Task: estimate the DFT (r2SCAN) result for CsBiO2 in #15 (calculated at 300 K).
Answer: median group velocity of heat-carrying phonons along the direction of highest thermal conductivity 1.6 km/s and median τ_ph (heat carriers, highest-κ direction) 8.9 ps

Q: What does DFT (r2SCAN) give for BaPtRuO6 in #149 (calculated at 600 K)?
A: The median group velocity of heat-carrying phonons along the direction of highest thermal conductivity is 2.0 km/s and the median τ_ph (heat carriers, highest-κ direction) is 3.0 ps.

Q: What does DFT (r2SCAN) give for SrB2S4 in #14 (calculated at 300 K)?
A: The median v_g of heat-carrying phonons along the direction of lowest κ is 1.8 km/s and the κ-weighted median phonon lifetime for transport along the least conductive direction is 14 ps.

Q: What does r2SCAN+U give for CoMnSeO6 in #15 (calculated at 600 K)?
A: The median v_g of heat-carrying phonons along the direction of lowest κ is 2.4 km/s and the κ-weighted median phonon lifetime for transport along the least conductive direction is 5.3 ps.

Task: estimate the DFT (r2SCAN) result for Zr2Al4C5 in #166 (calculated at 300 K).
Answer: median v_g of heat-carrying phonons along the direction of lowest κ 3.2 km/s and κ-weighted median phonon lifetime for transport along the least conductive direction 19 ps

Task: estimate the r2SCAN+rVV10 result for Sr2ZnBiP in #11 (calculated at 300 K).
Answer: median v_g of heat-carrying phonons along the direction of lowest κ 1.1 km/s and κ-weighted median phonon lifetime for transport along the least conductive direction 18 ps

Task: estimate the r2SCAN+rVV10 result for ordered Sn0.5Ge0.5Se in #31 (calculated at 600 K).
Answer: median group velocity of heat-carrying phonons along the direction of highest thermal conductivity 1.3 km/s and median τ_ph (heat carriers, highest-κ direction) 3.9 ps

Task: estimate the DFT (r2SCAN) result for ilmenite NaSbO3 in #148 (calculated at 600 K).
Answer: median group velocity of heat-carrying phonons along the direction of highest thermal conductivity 2.9 km/s and median τ_ph (heat carriers, highest-κ direction) 4.7 ps

Task: estimate the DFT (r2SCAN) result for LaMnSbO in #129 (calculated at 600 K).
Answer: median v_g of heat-carrying phonons along the direction of lowest κ 1.8 km/s and κ-weighted median phonon lifetime for transport along the least conductive direction 19 ps

Q: What does r2SCAN+rVV10 give for In4Se3 in #58 (calculated at 300 K)?
A: The median group velocity of heat-carrying phonons along the direction of highest thermal conductivity is 1.1 km/s and the median τ_ph (heat carriers, highest-κ direction) is 8.3 ps.

Task: estimate the r2SCAN+rVV10 result for BaGa2Se4 in #97 (calculated at 300 K).
Answer: median v_g of heat-carrying phonons along the direction of lowest κ 1.2 km/s and κ-weighted median phonon lifetime for transport along the least conductive direction 15 ps

Task: estimate the DFT (r2SCAN) result for Sr3CaMn2O5S2 in #119 (calculated at 600 K).
Answer: median group velocity of heat-carrying phonons along the direction of highest thermal conductivity 2.2 km/s and median τ_ph (heat carriers, highest-κ direction) 1.9 ps

Task: estimate the DFT (r2SCAN) result for LaBi2O4I in #123 (calculated at 300 K).
Answer: median group velocity of heat-carrying phonons along the direction of highest thermal conductivity 1.6 km/s and median τ_ph (heat carriers, highest-κ direction) 9.1 ps

Q: What does r2SCAN+rVV10 give for Ba2LaMnSe5 in #36 (calculated at 300 K)?
A: The median v_g of heat-carrying phonons along the direction of lowest κ is 1.1 km/s and the κ-weighted median phonon lifetime for transport along the least conductive direction is 13 ps.

Q: What does DFT (r2SCAN) give for LaGaOSe2 in #29 (calculated at 300 K)?
A: The median v_g of heat-carrying phonons along the direction of lowest κ is 1.5 km/s and the κ-weighted median phonon lifetime for transport along the least conductive direction is 27 ps.

Task: estimate the r2SCAN+rVV10 result for MgIn2Te4 in #166 (calculated at 300 K).
Answer: median v_g of heat-carrying phonons along the direction of lowest κ 1.1 km/s and κ-weighted median phonon lifetime for transport along the least conductive direction 72 ps

Task: estimate the r2SCAN+U result for NiMnO2(OH) in #36 (calculated at 300 K).
Answer: median v_g of heat-carrying phonons along the direction of lowest κ 3.1 km/s and κ-weighted median phonon lifetime for transport along the least conductive direction 34 ps

Task: estimate the DFT (r2SCAN) result for Sr2BiVO6 in #36 (calculated at 300 K).
Answer: median group velocity of heat-carrying phonons along the direction of highest thermal conductivity 1.9 km/s and median τ_ph (heat carriers, highest-κ direction) 4.5 ps

Q: What does r2SCAN+rVV10 give for CoInTiS3 in #11 (calculated at 300 K)?
A: The median group velocity of heat-carrying phonons along the direction of highest thermal conductivity is 1.6 km/s and the median τ_ph (heat carriers, highest-κ direction) is 1.9 ps.

Task: estimate the DFT (r2SCAN) result for Th2N2Se in #164 (calculated at 600 K).
Answer: median group velocity of heat-carrying phonons along the direction of highest thermal conductivity 1.6 km/s and median τ_ph (heat carriers, highest-κ direction) 12 ps

Task: estimate the DFT (r2SCAN) result for YbBi2O4Br in #123 (calculated at 300 K).
Answer: median group velocity of heat-carrying phonons along the direction of highest thermal conductivity 1.9 km/s and median τ_ph (heat carriers, highest-κ direction) 14 ps

Q: What does DFT (r2SCAN) give for HgGa4P4Se in #160 (calculated at 300 K)?
A: The median v_g of heat-carrying phonons along the direction of lowest κ is 1.7 km/s and the κ-weighted median phonon lifetime for transport along the least conductive direction is 10 ps.

Task: estimate the DFT (r2SCAN) result for 413 MAX phase AlTi4N3 (calculated at 300 K).
Answer: median v_g of heat-carrying phonons along the direction of lowest κ 3.3 km/s and κ-weighted median phonon lifetime for transport along the least conductive direction 17 ps

Task: estimate the DFT (r2SCAN) result for CaNbSbO6 in #163 (calculated at 300 K).
Answer: median group velocity of heat-carrying phonons along the direction of highest thermal conductivity 2.6 km/s and median τ_ph (heat carriers, highest-κ direction) 8.7 ps

Q: What does r2SCAN+U give for MnAlF5 in C2/c (at 300 K)?
A: The median group velocity of heat-carrying phonons along the direction of highest thermal conductivity is 2.3 km/s and the median τ_ph (heat carriers, highest-κ direction) is 0.57 ps.

Task: estimate the r2SCAN+rVV10 result for ordered W0.75Mo0.25SeS in #156 (calculated at 300 K).
Answer: median group velocity of heat-carrying phonons along the direction of highest thermal conductivity 2.4 km/s and median τ_ph (heat carriers, highest-κ direction) 57 ps

Q: What does DFT (r2SCAN) give for IrGe in #62 (calculated at 600 K)?
A: The median group velocity of heat-carrying phonons along the direction of highest thermal conductivity is 1.9 km/s and the median τ_ph (heat carriers, highest-κ direction) is 3.8 ps.

Q: What does r2SCAN+U give for BaYCuFeO5 in #99 (calculated at 600 K)?
A: The median v_g of heat-carrying phonons along the direction of lowest κ is 2.0 km/s and the κ-weighted median phonon lifetime for transport along the least conductive direction is 6.6 ps.

Task: estimate the r2SCAN+U result for Ba2FeAs2O6 in #12 (calculated at 300 K).
Answer: median v_g of heat-carrying phonons along the direction of lowest κ 2.4 km/s and κ-weighted median phonon lifetime for transport along the least conductive direction 16 ps

Task: estimate the DFT (r2SCAN) result for KNaMg2Si4O10F2 in C2/m (at 600 K).
Answer: median v_g of heat-carrying phonons along the direction of lowest κ 2.1 km/s and κ-weighted median phonon lifetime for transport along the least conductive direction 3.1 ps

Task: estimate the r2SCAN+rVV10 result for Ca2BrClF2 in #99 (calculated at 300 K).
Answer: median v_g of heat-carrying phonons along the direction of lowest κ 1.6 km/s and κ-weighted median phonon lifetime for transport along the least conductive direction 4.4 ps

Q: What does r2SCAN+rVV10 give for CsVS2 in #15 (calculated at 300 K)?
A: The median v_g of heat-carrying phonons along the direction of lowest κ is 1.3 km/s and the κ-weighted median phonon lifetime for transport along the least conductive direction is 11 ps.